DFT results

Q: What does r2SCAN+rVV10 give for a slab model of the tetragonal HfO$_2$ (101) surface (P42/nmc, free-standing, 5 cation layers) (indexed on a 3.6 × 3.6 × 5.2 Å cell, with 2 H2O taken up on each face per 45 Å² cell) (remark: not checked against measurements; it may have no barrier to the lower form; only metastable)?
A: The mean cation–anion bond length in cation layer 1 (numbered from the surface, average of the two faces) is 2.113 Å, the mean cation–anion bond length in cation layer 2 (numbered from the surface, average of the two faces) is 2.125 Å and the mean cation–anion bond length in cation layer 3 (numbered from the surface, average of the two faces) is 2.140 Å.

Q: What does r2SCAN+rVV10 give for the ligand transfer O* + NbF5 → O-NbF4* + F*, which hands F to a top Ti atom (originally bonded to 5 O) on clean TiO$_2$(110) (rutile) (1.15 nm² cell) (remark: sensitive to the slab's thickness)?
A: The bond length of the newly formed F–Ti bond in the product state is 1.76 Å and the bond length of the newly formed Nb–O bond in the product state is 1.94 Å.